Simulation summary

compound; method; remark; breaking Rh-C bond distance at the TS [angstrom]; modulus of the imaginary harmonic frequency of the transition structure on a rigid slab [cm^-1]; net Bader charge of the adsorbate at the transition state [e]; ΔE_ZPE‡ for the forward reaction [eV]
decomposition of adsorbed Rh(CH₂CHCH₂)(CO) to adsorbed Rh(CO) and adsorbed CH₂CHCH₂ on the Rh(111) surface; rev-vdW-DF2; DFT didn't follow the whole path; 2.10; 41; -0.25; -0.10